First-principles data

formula & system & functional & remark & Fermi level, counted upwards from the conduction band minimum, at which the ion takes two electrons and parts into a neutral O vacancy and a distant ion (charge +1) [eV] \\
\hline
Cl_O defect in a-In-Ga-Zn-O with a cation ratio of In:Ga:Zn = 5:1:6 & first shell of the O site before the defect is introduced: Ga at 1.84 Å, In at 2.06 and 2.16 Å & DD-PBE0 & a learned potential made the glass; not checked against measurements; one site in one model; a lower form exists & -0.25 \\
fluorine substituting for oxygen in amorphous InGaZnO$_4$ with a low density of 4.75 g/cm³ & at an O site with original In–O bond lengths of 2.11, 2.14 and 2.26 Å & r2SCAN meta-GGA & a learned potential made the glass; not checked against measurements; one site in one model & 0.43 \\
Cl_O defect in a-In-Ga-Zn-O with a cation ratio of In:Ga:Zn = 1:3:2 & fourfold-coordinated O site, originally 1.79 Å from Ga, 1.94 and 2.10 Å from two Zn, 2.41 Å from In & r2SCAN meta-GGA & a learned potential made the glass; not checked against measurements; one site in one model; includes a lasting rearrangement of the glass & -0.10 \\
one F atom replacing one O atom in a-In$_2$O$_3$ & site: O, original coordination: 4 In (2.12, 2.15, 2.17, 2.47 Å) & HSE06 hybrid DFT & a learned potential made the glass; not checked against measurements; one site in one model; includes a lasting rearrangement of the glass & 0.82 \\
F_O defect in a-In-Ga-Zn-O with a cation ratio of In:Ga:Zn = 10:1:1 & site average & HSE06 hybrid DFT & a learned potential made the glass; not checked against measurements; the sites that gave a value needn't be typical; some of the neutral vacancies are shallow in r2SCAN, and may ionise in a larger cell & 0.87 \\
F_O defect in a-In-Ga-Zn-O with a cation ratio of In:Ga:Zn = 1:1:2 & first shell of the O site before the defect is introduced: Ga at 1.82 Å, Zn at 1.96 and 1.97 Å & HSE06 (relaxed in HSE06) & a learned potential made the glass; not checked against measurements; one site in one model & 0.44 \\
F_O defect in a-In-Zn-O (In/Zn = 1/2) & site: O, original coordination: 4 In (2.11, 2.13, 2.26, 2.32 Å) & r2SCAN meta-GGA & a learned potential made the glass; not checked against measurements; one site in one model; may include the glass's own relaxation; includes a lasting rearrangement of the glass & 0.69 \\
F_O defect in a-In-Ga-Zn-O with a cation ratio of In:Ga:Zn = 2:1:2 & O site, original bond lengths Zn–O 1.88 Å, Ga–O 2.07 Å, In–O 2.16 and 2.34 Å & HSE06 (relaxed in HSE06) & a learned potential made the glass; not checked against measurements; one site in one model & 0.84 \\
F_O defect in a-In-Ga-Zn-O with a cation ratio of In:Ga:Zn = 2:1:3 & on a threefold-coordinated O site with Zn (1.85, 2.10 Å) and In (2.15 Å) neighbors in the pristine host & DD-PBE0 & a learned potential made the glass; not checked against measurements; one site in one model & 0.44 \\
Cl on O's site in amorphous Ga-Zn oxide (Ga:Zn = 5:1) & at an O site originally bonded to Ga at 1.90 Å, Ga at 1.92 Å, Zn at 2.01 Å, Zn at 2.12 Å & DD-PBE0 & a learned potential made the glass; not checked against measurements; one site in one model & -0.81 \\
Cl_O defect in a-In-Ga-Zn-O with a cation ratio of In:Ga:Zn = 1:1:4 & O site with Ga–O = 1.84 Å, Zn–O = 1.99, 2.25 Å and In–O = 2.18 Å before defect formation & DD-PBE0 & a learned potential made the glass; not checked against measurements; one site in one model & -0.21 \\
F_O defect in a-In-Ga-Zn-O with a cation ratio of In:Ga:Zn = 3:1:2 & at an O site with original In–O bond lengths of 2.03, 2.05 and 2.08 Å & DD-PBE0 & a learned potential made the glass; not checked against measurements; one site in one model & -0.05 \\
one F atom replacing one O atom in a-Ga$_2$O$_3$ & at an O site with original Ga–O bond lengths of 1.86, 1.86 and 1.91 Å & HSE06 (relaxed in HSE06) & a learned potential made the glass; not checked against measurements; one site in one model & -0.33 \\
Cl_O defect in a-In-Ga-Zn-O with a cation ratio of In:Ga:Zn = 1:3:6 & fourfold-coordinated O site, originally 1.85 Å from Ga, 1.96 and 2.05 Å from two Zn, 2.63 Å from In & HSE06 hybrid DFT & a learned potential made the glass; not checked against measurements; one site in one model & 0.46 \\
F on O's site in amorphous Ga-Zn oxide (Ga:Zn = 1:1) & at an O site originally bonded to Ga at 1.89 Å, Zn at 1.94 Å, Zn at 1.97 Å, Zn at 2.05 Å & DD-PBE0 & a learned potential made the glass; not checked against measurements; one site in one model; includes a lasting rearrangement of the glass & -0.65 \\
Cl on O's site in amorphous In-Ga-Zn oxide (In:Ga:Zn = 3:1:1) & at an O site originally bonded to In at 2.06 Å, In at 2.06 Å, In at 2.17 Å & HISS & a learned potential made the glass; not checked against measurements; one site in one model & 0.27 \\